crystal; symmetry; case; theory; result; expt.
ZnSnO3 (zinc metastannate); R32; -2% biaxial strain in the (0001) plane; DFT (PBEsol); "lattice constant a 5.172 Å; lattice constant c 14.49 Å; density 6.890 g/cm³; mean distance to the nearest neighbour 2.015 Å; shortest distance from Sn to its first shell of neighbours 2.029 Å; longest distance from Sn to its first shell of neighbours 2.131 Å"; -
PtPdNi2; C2/m; -; DFT (PBEsol); "lattice constant a 8.489 Å; lattice constant b 2.666 Å; lattice constant c 4.619 Å; density 13.53 g/cm³; mean distance to the nearest neighbour 2.583 Å; β of the conventional cell 100.4 °"; -
ordered Cd0.75Zn0.25Te; Cmmm; -; DFT (r2SCAN); "lattice constant a 8.626 Å; lattice constant b 12.00 Å; lattice constant c 4.272 Å; density 6.858 g/cm³; mean distance to the nearest neighbour 2.845 Å"; -
TiSi2O6; C2; -1.6% biaxial strain in the (001) plane; DFT (PBEsol); "lattice constant a 9.253 Å; lattice constant b 4.886 Å; lattice constant c 5.692 Å; density 2.582 g/cm³; mean distance to the nearest neighbour 1.646 Å; shortest distance from Si to its first shell of neighbours 1.624 Å"; -
ordered Hf0.5Zr0.5H2; R-3m; -; DFT (r2SCAN); "lattice constant a 3.292 Å; lattice constant c 17.14 Å; density 8.480 g/cm³; mean distance to the nearest neighbour 2.045 Å"; -
ZnCdNF; P3m1; at 5 GPa; DFT (PBEsol); "lattice constant a 3.844 Å; lattice constant c 4.350 Å; density 6.289 g/cm³; mean distance to the nearest neighbour 2.174 Å; mean distance from the Zn site to its first shell of neighbours 2.174 Å"; -
AlHf2VO8; I-4; +1.2% biaxial strain in the (001) plane; DFT (PBE); "lattice constant a 4.968 Å; lattice constant c 10.38 Å; density 7.299 g/cm³; mean distance to the nearest neighbour 1.859 Å; shortest distance from V to its first shell of neighbours 1.757 Å; longest distance from V to its first shell of neighbours 1.757 Å"; -
matlockite-type BaFCl; -; -; DFT (r2SCAN); "lattice constant a 4.400 Å; lattice constant c 7.229 Å; density 4.551 g/cm³; mean distance to the nearest neighbour 2.839 Å"; a = 4.394 Å (PbFCl type), density = 4.51 g/cm³ (tetragonal, 291 K)